WC gives Fe6Sn2GeSi3 in P-6m2 (remark: doubtful: it includes the strain energy of another functional's geometry) an energy of mixing from Fe2GeSi and Fe2SnSi in the P-6m2 structure of -19.65 meV/atom.